Computed values

r²SCAN gives the scandium iron silicide Sc$_2$FeSi$_2$ [C2/m, monoclinic] a net magnetic moment μ of 0.00 μ_B/atom.
HSE06 + SOC predicts that a Ge/Ge$_{0.96875}$Si$_{0.03125}$ heterostructure, strained to Ge (110) has an E$_c$(Ge0.96875Si0.03125) - E$_c$(Ge) of -0.0139 eV, an E$_v$(Ge) - E$_v$(Ge0.96875Si0.03125) of 0.0214 eV, a calculated band gap of Ge of 0.716 eV and a calculated band gap of Ge0.96875Si0.03125 of 0.724 eV.
an estimate of the branch point (r²SCAN) gives the strontium gallium oxide Sr$_5$Ga$_6$O$_{14}$ [P2$_1$/c, monoclinic] a charge neutrality level above the VBM of 2.92 eV.
r²SCAN+rVV10 predicts that a film of orthorhombic Co$_2$Si(100) on orthorhombic InGaN$_2$(110) [wurtzite (10-10)] (remark: this method failed a lab check: work of separation) has an ideal work of separation (W$_{sep}$) of 2.86 J/m2.
r²SCAN predicts that anti-Ruddlesden–Popper Ca4As2O [I4/mmm] has a net magnetic moment μ of 0.00 μ_B/atom.
r²SCAN+rVV10 predicts that a film of tetragonal TiAl$_3$(101) on cubic ZnAl$_2$S$_4$(111) (remark: this method failed a lab check: work of separation) has an ideal work of separation (W$_{sep}$) of 1.72 J/m2.
r²SCAN+rVV10 predicts that a film of cubic Ca$_3$SnO(100) on cubic HoN(100) has an ideal work of separation (W$_{sep}$) of 1.17 J/m2, a d$_{min}$ (film–substrate) of 2.25 Å and an interface dipole of -0.594 eV.
r²SCAN predicts that LaSi on GaP(110) has an areal energy density of the interface of 0.0177 J/m2.
r²SCAN+rVV10 with HSE06 band edges gives cubic Cu$_2$O(111)/orthorhombic Zn$_2$SnO$_4$(101) [spinel (111)], fit 2 an E$_v$(Cu$_2$O) - E$_v$(Zn$_2$SnO$_4$) of 1.77 eV and an E$_c$(Cu$_2$O) - E$_c$(Zn$_2$SnO$_4$) of 0.910 eV.
HSE06 + SOC predicts that a Cd$_{0.8125}$Zn$_{0.1875}$Se/Cd$_{0.5}$Mg$_{0.5}$S$_{0.5}$Se$_{0.5}$ heterostructure, strained to InP (001) has an E$_c$(Cd0.5Mg0.5S0.5Se0.5) - E$_c$(Cd0.8125Zn0.1875Se) of 0.524 eV, an E$_v$(Cd0.8125Zn0.1875Se) - E$_v$(Cd0.5Mg0.5S0.5Se0.5) of 0.671 eV, a calculated band gap of Cd0.8125Zn0.1875Se of 1.46 eV and a calculated band gap of Cd$_{0.5}$Mg$_{0.5}$S$_{0.5}$Se$_{0.5}$ of 2.65 eV.
r²SCAN+rVV10 gives the Pb(111)/fluorite-structured PbF$_2$(111) interface (remark: this method failed a lab check: a work of adhesion's change between two substrates) a separation work of 0.370 J/m2, a work of adhesion W$_{ad}$ (at most 2γ_metal) of 0.375 J/m2 and an equilibrium contact angle of 101 degrees.
r²SCAN+rVV10 with HSE06 band edges gives SnSe/PtSeS bilayer (remark: unreliable, as it has next to no gap) an E$_c$(SnSe) - E$_c$(PtSeS) of 0.916 eV.